Computed values

With scalar-relativistic r²SCAN, we obtain for an isolated pair of neutral Be and Rh atoms (lowest electronic state found, head-on collision, by centre-of-mass energy) (remark: not checked against measurements) a distance of closest approach r_0 at E = 1000 eV of 0.3559 Å and a distance of closest approach r_0 at E = 3000 eV of 0.2181 Å.
Calculations on a short-circuited metal-insulator-metal stack of Mo(110), monoclinic P21/c HfO2(001) and Mo(110) (8 cation planes thick, clamped to the polar phase's lattice, twofold axis a along the polar phase's long axis, bcc Mo strained to fit the film, abrupt single-domain model) with LDA on r²SCAN+rVV10 geometries (remark: the same calculation in HSE06 missed its lab check) yield an electron barrier height averaged over both interfaces of 1.00 eV and a two-interface average hole barrier Φ_h of 2.96 eV.
With DFT-HSE06, we obtain for a Ru atom occupying a Be lattice site in wurtzite beryllia (remark: less sure for a partly filled d or f shell; the host's gap may be too narrow) an ε(-/2-) − E_v of 7.72 eV, an E_c − ε(-/2-) of 1.85 eV, an ε(2-/3-) − E_v of 8.01 eV, an E_c − ε(2-/3-) of 1.56 eV, an ε(3-/4-) − E_v of 8.70 eV and an E_c − ε(3-/4-) of 0.87 eV.
With DFT (LDA), we obtain for rutile TiO2 with 1 Zn for Ti and 1 W for Ti in 8 formula units (lowest arrangement found, stress-free, space group Cm, the ideal rutile cell's axes a ≤ b, single domain at 0 K and fixed strain) (remark: the same calculation in r2SCAN+rVV10 missed its lab check; functionals give different space groups; the cell is polar, so this may be a frozen ferroelectric's response; undoped rutile TiO2 comes out much too soft) a mean static relative permittivity of 112, an ε_s along a of 130, a static dielectric constant along b of 130 and an ε_c(0) of 76.3.
With rev-vdW-DF2, we obtain for Si2H6 on O/Mo(110) at an O precoverage of 10.7 atoms/nm² (supercell area of 1.12 nm²) (remark: the layer rearranges into a higher form than its reference, and a lower one may exist; an adsorbate has partly split; an adsorbed state may be short-lived; it may split as it lands; the layer has a lower arrangement that the search missed) a nearest surface Mo distance from adsorbate Si of 2.57 Å, a nearest surface Mo distance from adsorbate H of 1.88 Å, a maximum Si-H bond length within the adsorbate of 1.66 Å and an intra-adsorbate Si–Si bond length of 2.79 Å.
With transition-state theory on r²SCAN+rVV10, we obtain for the reaction [C2H3O2]* + Mo(NtBu)2(NMe2)2 → NMe2* + [C2H3O2]Mo(NtBu)2(NMe2)* (Mo(NtBu)2(NMe2)2 = bis(tert-butylimido)bis(dimethylamido)molybdenum) at a full inhibitor layer of acetic acid (bound by AcOH → C2H3O2* + ½ H2; 7.4 per nm²) on bare tungsten(110) (at a gas pressure of 10 Pa, in a 1.48 nm² simulation cell) (remark: not checked against measurements; from a constrained structure, not a true saddle; the final products' energy is unknown; with estimated vibrations) a log10 of the site-normalised net rate (s⁻¹) at 150 °C, parallel reactions not considered of -84.5, a log10 of the site-normalised net rate (s⁻¹) at 250 °C, parallel reactions not considered of -69.6 and a log10 of the site-normalised net rate (s⁻¹) at 350 °C, parallel reactions not considered of -59.5.
Calculations on the gas-phase reaction [Be(NMe2)2]2 → 2 Be(NMe2)2 with a collision-limit estimate on ωB97M-V//PBE0-D3(BJ) (remark: not checked against measurements) yield a log10 of an upper bound on the high-pressure rate constant in s⁻¹ at 200 °C of -4.6, a log10 of an upper bound on the high-pressure rate constant in s⁻¹ at 300 °C of -0.4 and a log10 of an upper bound on the high-pressure rate constant in s⁻¹ at 400 °C of 2.6.
Calculations on an ordered alloy with In on 1 of 16 Si sites in Si in Fd-3m (neutral Si15In cell of symmetry F-43m, in shear on (111) along [11-2], other stresses relaxed) with DFT-r2SCAN (remark: on a k-mesh that may miss the band edges) yield a calculated HOMO–LUMO gap under 17.5% shear strain (zero if the impurity introduces free carriers) of 0.00 eV, a calculated HOMO–LUMO gap under 21% shear strain (zero if the impurity introduces free carriers) of 0.00 eV, a calculated HOMO–LUMO gap under 24.5% shear strain (zero if the impurity introduces free carriers) of 0.00 eV, a calculated HOMO–LUMO gap under 28% shear strain (zero if the impurity introduces free carriers) of 0.00 eV, a calculated HOMO–LUMO gap under 31.5% shear strain (zero if the impurity introduces free carriers) of 0.00 eV and a calculated HOMO–LUMO gap under 35% shear strain (zero if the impurity introduces free carriers) of 0.00 eV.
Calculations on the gas-phase reaction Si(iPr)(NMe2)3 → SiH(NMe2)3 + propene with transition-state theory on ωB97M-V//PBE0-D3(BJ) (remark: not checked against measurements) yield a log10 of the high-pressure-limit rate constant in s⁻¹ at 200 °C of -27.0, a log10 of the high-pressure-limit rate constant in s⁻¹ at 300 °C of -20.0 and a log10 of the high-pressure-limit rate constant in s⁻¹ at 400 °C of -15.1.
Calculations on a Cl atom (in Cl4Ta; bonded to Ta, and to Ru of the surface; one of 3 alike) of the adsorbed product of the step TaCl5 → TaCl4* + Cl* on clean (0001) surface of ruthenium (coverage 0.99 × 10¹⁴ cm⁻²) with RPBE ΔSCF on r²SCAN+rVV10 geometries (remark: not checked against measurements; the product may have lower forms) yield a Cl 2p3/2 BE shift (adsorbate-free surface's work function added, ref. average of the inequivalent Ta-bonded Cl atoms in TaCl5 gas) of -2.13 eV.
Calculations on a 6-atom Pt cluster on monolayer WSe2 (lowest flat-lying form) with r²SCAN+rVV10 yield a d_min(Pt-Pt) in the cluster of 2.49 Å, a minimum distance to surface Se atoms of 2.39 Å, a Q_Bader of the cluster of -0.38 e, a total Hirshfeld spin moment of the cluster of 0.2 μ_B and a binding energy of the cluster to the surface, relative to the free cluster in the same frozen geometry (positive if bound) of 3.52 eV.
With ωB97M-V//PBE0-D3(BJ), we obtain for the gas-phase reaction (CH3)3CNH2 → CH3C(CH2)CH3 + NH3 (remark: not checked against measurements) a ΔH_r(T = 298 K) of 60.8 kJ mol⁻¹.
Calculations on brookite TiO2(001) (Pbca, free-standing slab, 6 cation layers) (HF adsorbed on both surfaces at 5 per 50 Å² each, indexed to lattice parameters 9.2, 5.4 and 5.1 Å) with LDA on r²SCAN+rVV10 geometries (remark: not checked against measurements; these methods wrongly put other TiO2 phases below rutile) yield an E_rel (refs. bulk P42/mnm rutile and free HF, 0 K) of -379.2 meV per cation and an energy of the parent bulk crystal relative to bulk rutile (P42/mnm) of -31.7 meV per cation.
With DFT-PBEsol, we obtain for HfO2:In (6.25 cat%) in the monoclinic P21/c phase with compensating V_O on 1.56% of sites (film constrained in plane to the (111) net of the polar phase, biaxially strained by +2%, own lowest-energy orientation, alloy modeled by one Hf30In2O63 SQS) (remark: not checked against measurements) a shortest lattice parameter of the pseudocubic cell of 4.940 Å, an intermediate pseudocubic lattice constant of 5.111 Å and a longest pseudocubic lattice parameter of 5.301 Å.
Calculations on gaseous MoCl2(PMe3)2 (name: dichlorobis(trimethylphosphine)molybdenum) with ωB97X-D3(BJ) (remark: a ground state's spin is unsure) yield a zero-point energy of 6.343 eV.
Calculations on SiH(NMe2)3 adsorbed on bare bixbyite Y2O3(111) (coverage 0.52 per nm², reacted: split into SiC6H18N3 (on O and Y) and H (on Y), 1 Si-H bond opened) with HSE06-D3//r²SCAN+rVV10 (remark: not checked against measurements; other products may be lower) yield a reactive chemisorption energy, gas-phase reference (negative = exothermic) of -2.78 eV.
With rev-vdW-DF2, we obtain for the reaction Si2* → 2 Si* on Al-terminated RuAl(100) a r‡(Si–Si), breaking bond of 4.39 Å, a magnitude of the imaginary frequency at the transition state in the rigid-slab approximation of 61 1/cm, a Bader charge on the adsorbate in the transition state (net) of -2.50 e and a zero-point vibrational energy correction to the forward reaction barrier of 0.00 eV.
Calculations on an O atom (neighbours Ga at 1.78 Å (which has 4 O), Ga at 1.89 Å (4 O), Zn at 1.93 Å (4 O); 3.51 Å from the defect) at an O vacancy holding one H (charge -1; as H on metal; the missing O was bonded to 2 In and 1 Zn; nearest metals In at 1.6 Å, In at 1.8 Å, Zn at 2.2 Å, Zn at 2.6 Å and In at 3.4 Å) in underdense amorphous InGaZnO4 of density 5.24 g/cm³ with LAK on r²SCAN geometries (remark: such values missed their lab check; a learned potential made the glass; metals trap two of the electrons, and in HSE06 such forms are almost never as stable as charge +1) yield a ¹⁷O QCC (C_Q) of 4.91 MHz and an electric-field-gradient (EFG) asymmetry η of 0.46.
With HSE06 on r²SCAN geometries, we obtain for an O atom (bonded to 2 Ga and 2 Zn at 1.86 to 2.33 Å) in amorphous Ga-Zn mixed oxide with a molar Ga-to-Zn ratio of 2:1 (sample 1, generated by quenching, no defect introduced) (remark: such values missed their lab check; a learned potential made the glass) a ¹⁷O QCC (C_Q) of -4.12 MHz.
With transition-state theory on HSE06-D3(BJ)//r²SCAN+rVV10, we obtain for the reaction [C7H5O2]* + MoO2Cl2 → Cl* + [C7H5O2]MoO2Cl at a full inhibitor layer of benzoic acid (bound by PhCOOH + NH2* → C7H5O2* + NH3; 4.3 per nm²) on a-Si3N4 surface bearing 4.3 NH2 groups and 4.3 NH groups per nm² (at a gas pressure of 10 Pa, in a 1.16 nm² simulation cell) (remark: not checked against measurements; a higher saddle may lie on the way; its edge-sharing tetrahedra may be unusually reactive; one patch of a glass that a learned potential made; the slab has a lower form; with estimated vibrations) a log10 of the site-normalised net rate (s⁻¹) at 250 °C, parallel reactions not considered of -23.6, a log10 of the site-normalised net rate (s⁻¹) at 400 °C, parallel reactions not considered of -18.4 and a log10 of the site-normalised net rate (s⁻¹) at 550 °C, parallel reactions not considered of -15.0.
With r²SCAN+rVV10, we obtain for single cesium adatom on suspended monolayer GaS without defects (adsorbed state, 64-atom supercell of the sheet) (remark: the spin state depends on the k-mesh) an E_HOMO vs. vacuum level on the side with the atom of -2.19 eV and a LUMO level, with the atom-side vacuum level as zero of -2.09 eV.
Calculations on a single gas-phase pair of neutral Cl and Ni atoms (lowest-lying state found, unrestricted orbitals) with scalar-relativistic r²SCAN yield an expectation value of S² at a separation of 0.5 Å of 0.75, an expectation value of S² at a separation of 0.6 Å of 0.75, an expectation value of S² at a separation of 0.7 Å of 0.76, an expectation value of S² at a separation of 0.8 Å of 0.76, an expectation value of S² at a separation of 0.9 Å of 0.76 and an expectation value of S² at a separation of 1 Å of 0.76.
Calculations on wz-ZnO (under no external stress) with DFT-HSE06 yield an ε_⊥(0) relative to c at fixed strain of 8.11 and an ε_33^S (static) of 9.04.
With rev-vdW-DF2, we obtain for CH2NH/γ-TiAl(110) (Al-terminated) (remark: this method missed its lab check on binding energies) a harmonic free energy of adsorption at 10 Pa and 200 °C of -0.31 eV, a harmonic free energy of adsorption at 10 Pa and 300 °C of -0.03 eV and a harmonic free energy of adsorption at 10 Pa and 400 °C of 0.24 eV.
Calculations on MoO2Cl2 adsorbed on a full inhibitor layer of butanethiol (bound by BuSH → C4H9S* + ½ H2; 6.1 per nm²), less one molecule per cell, on bare cobalt(0001) (surface cell area 1.47 nm²) with rev-vdW-DF2//r²SCAN+rVV10 (remark: not checked against measurements) yield a molecular adsorption energy (negative if bound) of -1.71 eV.
With PBE0-D3(BJ), we obtain for gaseous WOI3 a dipole moment μ of 1.51 D, an E_HOMO of -6.23 eV, a calculated H-L gap of 2.39 eV, a vibrational zero-point energy of 13.0 kJ mol⁻¹ and a molar entropy in the standard state at 298 K of 431 J/(mol K).
Calculations on GaN:Be,O (layered hexagonal, planarity enforced, Be = 2.08% of cations, O = 2.08% of anions) (no applied stress, one SQS realization with cell contents Ga47BeN47O) with HSE06 on r²SCAN+rVV10 geometries (remark: this method missed its lab check) yield a calculated band gap E_g (counting any defect levels) of 2.74 eV.
Calculations on gaseous SnH3(NEt2)⁺ (doublet, cation of: (diethylamido)trihydridotin) with ωB97X-D3(BJ) yield a Hirshfeld charge q(Sn) of 0.57 e, a Hirshfeld charge on each terminal H atom bonded to the central Sn of -0.04 e, a Hirshfeld charge of the diethylamido group of 0.55 e, an unpaired spin population on tin from Hirshfeld analysis of 0.02, an integrated spin density per monoatomic H ligand of the central Sn (Hirshfeld partitioning) of 0.01 and a Hirshfeld spin on the diethylamide ligand of 0.96.
Calculations on the homogeneous gas reaction in which Ir(CH2CHCH2)(CO)3 and Al(CH3)3 swap ligands to yield Ir(CH3)(CO)3 and Al(CH2CHCH2)(CH3)2 with r²SCAN-D4//ωB97X-D3(BJ) (remark: not checked against measurements) yield a ΔH_r(T = 298 K) of 43.9 kJ mol⁻¹.
With transition-state theory with Eckart tunneling on PW6B95-D3(BJ)//ωB97X-D3(BJ), we obtain for the gas-phase conversion of AlH(CH3)2 to Al(SiCl3)(CH3)2 via silylation by SiHCl3 with release of H2 (remark: not checked against measurements) a log10 rate constant (cm3 molecule-1 s-1, 100 °C, high-P limit) of -26.3, a log10 rate constant (cm3 molecule-1 s-1, 200 °C, high-P limit) of -23.9, a log10 rate constant (cm3 molecule-1 s-1, 300 °C, high-P limit) of -22.3 and a log10 rate constant (cm3 molecule-1 s-1, 400 °C, high-P limit) of -21.2.
With DFT-r2SCAN, we obtain for interstitially incorporated Cu in amorphous Na2Si2O5 (charge state +2, ground-state site in each structural model, averaged over models) (remark: a learned potential made the glass) a Bader charge of Cu of 1.19 e and a M_tot of 1 μ_B.
With r²SCAN+rVV10, we obtain for an extra S atom at an in-layer interstitial site of free-standing ML 2H-WS2 at 4% tensile biaxial strain (remark: the same atoms are lower as another defect; an unsure charge correction; such values missed their lab check) an ε(0/2-) − E_v of 1.60 eV, an E_c − ε(0/2-) of -0.58 eV and an absolute (0/-2) transition level (vacuum level = 0) of -4.09 eV.